Computed values

crystal  system  functional  remark  impurity segregation energy from substitutional solution in bulk copper, energetically most favourable site (negative if bound) [eV]
Ru at the Σ13 (431)[-111] STGB in fcc Cu  one segregated atom for every 0.98 nm² of boundary  r2SCAN  this method missed its lab check  -0.12